Si-Si bond cleavage in Si(SiH3)2(OH)-SiH3 (a cluster model of silicon) by OH⁻ in aqueous solution, microsolvated by 4 extra waters, 1 mol/L etchant, associative route by ωB97M-V/SMD//B3LYP-D4 (remark: this method missed its lab check; the change with temperature is unreliable) => ΔG‡(80 °C, largest rise from reactants or any earlier minimum) 39.1 kJ mol⁻¹, log10 of the pseudo-first-order Eyring rate constant per bond in s⁻¹ at 80 °C and 1 mol/L etchant 7.1